Computed values

Compound  Symmetry  System  Theory  Remark  Result
SiO2 on Si(001) (model 2)  -  Si atom (bonded to 3 O at 1.61 to 1.65 Å and 1 Si at 2.49 Å; 1.2 Å from the defect's centre; 5.6 Å into the amorphous SiO2 from the other interface) at an O vacancy (charge 0; 5.2 Å into the amorphous SiO2 from the interface) in a stack  r2SCAN ΔSCF on HSE06 geometries  atoms' shifts narrowly missed their lab check; one small model of the interface; the frozen core made Si's shifts 12% too large in test molecules  change in the same atom's Si 2p binding energy on introducing the defect -0.66 eV
cleavage of the Si–Si bond in the Si cluster model SiH2F-SiH3 by aqueous NH2O⁻  -  3 further explicit waters, etchant at 1 mol/L, associative path  ωB97M-V/C-PCM//B3LYP-D4  this method missed its lab check; no saddle was found, so a constrained structure stands in for it  first transition-state free energy referenced to the reactants at infinite separation (silicon–oxygen bond formation, 25 °C) 27.6 kJ/mol
rhombohedral Sb2Te3  R-3m  Pb on Sb's site, with the pure elements as reservoirs  hybrid DFT (HSE06)  an unsure finite-size correction; not checked against measurements  midgap formation energy -0.73 eV; most stable charge state with the Fermi level at midgap -1 e; defect formation energy of the -1 charge state for E_F at the valence band edge -0.50 eV
AgCl(100)  -  reaction Ag* + Cl* + HI(g) → AgI* + HCl(g) at a top Ag atom (originally bonded to 4 Cl), 1.81 nm² cell  RPBE//r2SCAN+rVV10  not checked against measurements; the whole slab distorted, so it may not be the real surface  ligand-uptake reaction energy -0.33 eV
wurtzite GaN alloyed with Ca and Si at 16.7% and 16.7% of the cation sites, respectively  -  (0001) film at 0% biaxial strain, one quasi-random Ga32Ca8Si8N48 cell, uniform polarization reversal through the layered hexagonal structure  DFT (LDA)  the same calculation in r2SCAN+rVV10 missed its lab check; real films switch at far lower fields  intrinsic coercive field from the maximum slope of the switching path, forward 42.7 MV/cm; intrinsic switching field from the maximum slope of the energy path, backward 46.1 MV/cm
HfZrO4  Pc  Ta on Hf's site next to interstitial O, polar orthorhombic phase, Hf and Zr in alternate (001) planes, charge -2, spin 1/2, about C1 symmetry, nucleus: Ta with 8 O at 2.00 to 2.65 Å, part of the defect and with the most spin  hybrid DFT (HSE06)  transition-metal guests' couplings missed their lab check; much of the isotropic part may be the PAW potential's error; the PAW potential made test molecules' isotropic parts too large; the orbital term is left out, and may be large; the isotropic part lacks core polarization; in a test radical the isotropic part was over 25% off the all-electron value  A(¹⁸¹Ta) principal component (smallest in magnitude) -278 MHz; intermediate-magnitude principal value of the ¹⁸¹Ta hyperfine coupling tensor -404 MHz; largest-magnitude principal value of A(¹⁸¹Ta) -496 MHz
pre-reactive complex for the protonolysis reaction BCl2OH + H2O → BCl(OH)2 + HCl in the gas phase  -  singlet  r2SCAN-D4//ωB97X-D3(BJ)  not checked against measurements  H − H(separated reactants) at 298 K -33.6 kJ/mol
monoclinic ZrO2  P21/c  Mn on Zr's site, net spin 3 μB at charge 0 and 4 μB at charge -1  DFT (r2SCAN)  -  mass-weighted structural difference ΔQ = (Σ m_i ΔR_i²)^½ between charge states 0 and -1 2.20 amu^½ Å; max. atomic displacement, 0/-1 0.23 Å